Calculated properties

Compound; Symmetry; System; Method; Remark; Result
gaseous MgCl(NEt2)⁺; -; doublet, cation of: chloro(diethylamido)magnesium; ωB97X-D3(BJ); -; zero-point energy 3.763 eV
wurtzite zinc monoxide; P63mc; fluorine-nitrogen pair (F_O–N_O), charge +1, spin 1/2, about Cs symmetry, nucleus: Zn with 1 N at 1.94 Å and 3 O at 1.98 to 1.99 Å, 1.94 Å from the atom with the most spin; PBEsol on HSE06 geometries; -; "quadrupole coupling eQVzz/h of ⁶⁷Zn -14.8 MHz; net spin on the atom (in its Voronoi cell) 0.021 electrons"
tetragonal-phase WSi2(110) / TiN(111) (Ti-terminated) coincidence interface containing interstitial O; -; solute coverage 1 atom per 0.71 nm², 4:9 coincidence cell, 0.2° rotation, TiN strained 1.2% and 0.4%; PBEsol; "the same calculation in r2SCAN missed its lab check; an idealized interface, with no sites tried inside the TiN; the conductor would break within itself first"; Rice-Wang change in the work of separation per solute atom (negative if embrittling) (solute on the WSi2 fracture surface) -0.89 eV
S-for-W substitution at the (112)[1-10] symmetric tilt grain boundary in WSi2 with the C11b structure; -; most compressed W substitutional site, solute coverage 1/0.82 nm⁻²; r²SCAN; not checked against measurements; segregation energy from a substitutional site in bulk WSi2 (negative if bound) -1.06 eV
Mo (molybdenum); Im-3m; free-standing (111) slab, 0.73 nm thick,, d = 8 ML, current parallel to [10-1], T = 300 K; r²SCAN; not checked against measurements; "ballistic conductance per width 7.22 G₀/nm; ballistic conductance per cross-sectional area 0.768 ×10¹⁵ S/m²; ratio to the bulk's ballistic conductance per area 0.668; ratio to the bulk's conductivity (at the same constant relaxation time) 0.260"
2H-molybdenum(IV) telluride; -; interstitial carbon (C_i); r2SCAN+rVV10; "the spin is unsure; a lower state may be missing"; "unpaired electrons (charge +2) 0.0; unpaired electrons (charge +1) 1; unpaired electrons (charge 0) 0.0; local moment on the C atom (charge +1, in its PAW sphere) 0.05 μB"
F occupying the oxygen site in amorphous 2:3:1 In-Ga-Zn oxide; -; at an O site with original bond lengths of 1.84 and 1.87 Å (Ga–O) and 2.07 Å (In–O), EF at the CBM, relative to ½F2 and ½O2; DD-PBE0; "a learned potential made the glass; not checked against measurements; one site in one model"; formation energy (charge +1) 0.07 eV
Al on Ti's site in a stack of monoclinic HfO2(001) between TiN(111) electrodes; -; in the terminating plane of the electrode at interface 1, site with 1 Hf, 3 N and 1 O bonded neighbors, sheet density 6.3×10¹³ cm⁻²; LAK; "one site in one model; not checked against measurements"; formation energy at the electrode's Fermi level (against fcc Al and hcp Ti) 1.21 eV
InGaZnO4 (amorphous, quench rate = 3 K/ps); -; "Zn atom (bonded to 4 O; 3.57 Å from the defect) at an O vacancy (charge 0; the missing O was bonded to 1 Ga and 3 Zn; nearest metals Ga at 1.6 Å, Zn at 1.8 Å, Zn at 1.8 Å, Zn at 3.1 Å and Ga at 3.4 Å)"; r²SCAN; "such values missed their lab check; a learned potential made the glass; the sign means little, as η is near 1"; "quadrupole coupling C_Q of ⁶⁷Zn 14.5 MHz; field-gradient asymmetry η 0.97"
CH3NH on Si-terminated Mo5Si3(110); -; -; r2SCAN+rVV10//rev-vdW-DF2; the same calculation in rev-vdW-DF2 missed its lab check; formation energy (against CH4(g), NH3(g) and H2(g)) -0.34 eV
reaction HF + Si(SiH3)(OSiH3)3 → SiF(OSiH3)3 + SiH4 in aqueous solution; -; 1 mol dm⁻³ in pure water, undissociated forms, no explicit solvent; ωB97M-V/SMD//B3LYP-D4; "checked against only a few measurements; the continuum hydrates HF too weakly"; "Gibbs energy of reaction at 25 °C -157.4 kJ/mol; electronic energy of reaction -151.4 kJ/mol"
Be-doped tetragonal (P42/nmc) ZrO2 with Be on 3.12% of cation sites and compensating vacancies on 1.56% of O sites; -; εxx = εyy = +2% referred to the polar phase's (111) plane, this phase's own lowest-energy orientation, one SQS realization, Zr31BeO63; r²SCAN; "not checked against measurements; the tetragonal cell is distorted, and is tetragonal only on average"; "shortest edge of the pseudocubic cell 5.120 Å; middle edge of the pseudocubic cell 5.124 Å; longest edge of the pseudocubic cell 5.252 Å"
magnesium atom in place of scandium at the Σ5 [001](210) symmetric tilt grain boundary in L12 Al3Sc; -; most compressed Sc substitutional site, solute coverage 1/1.12 nm⁻²; r²SCAN; not checked against measurements; segregation energy from a substitutional site in bulk Al3Sc (negative if bound) -0.32 eV
*TaI5 + *SiH3 → *TaI4 + *SiH3I on Si-terminated TaSi2(10-12); -; -; optB88-vdW//rev-vdW-DF2; "the same calculation in rev-vdW-DF2 missed its lab check; close to its periodic image, so may depend on the cell's size; the barrier may be far too high, as the path may not begin at the reactant's lowest pose; further bonds break past the saddle"; activation barrier from the separately adsorbed reactants 1.01 eV
homogeneous gas reaction in which SiCl(CH3)3 and BH3 swap ligands to yield SiH(CH3)3 and BH2Cl; -; -; PBE0-D3(BJ)//ωB97X-D3(BJ); not checked against measurements; activation enthalpy at 298 K (from separated reactants, singlet path) 31.7 kJ/mol
Ag3Sb; Pmmn; geometry optimized at the r²SCAN level, axis convention a < c < b; HSE06 + Boltzmann transport with a constant mean free path; the same calculation in r2SCAN missed its lab check; "apparent carrier density from the size of the mean Hall coefficient at 295 K 1.18 ×10²² cm⁻³; Hall mobility at 295 K per nm of mean free path 1.52 cm²/(V s)"